Within r2SCAN meta-GGA, an interstitial C atom next to an As substitutional (Cᵢ–As_Si) in Si (charge +1, C1 symmetry) is found to have a mean C–Si distance over 2 neighbors of the defect C atom in a 64-site cell with one k-point of 1.759 angstrom and a net spin magnetic moment of 0 μB. A C atom occupying an O lattice site (CO) in alpha-quartz SiO₂ (charge 0, C1 symmetry) was studied in RPBE at r²SCAN's lattice, where its interatomic distance d_C–Si from the defect C, averaged over 2 adjacent Si atoms equals 1.796 angstrom. Within RPBE at r²SCAN's lattice, a Ge atom occupying a Si lattice site next to a C atom occupying a N lattice site (GeSi–CN) in β-Si₃N₄ (charge -1, C1 symmetry) is found to have an interatomic distance d_C–Si from the defect C, averaged over 2 adjacent Si atoms of 1.730 angstrom.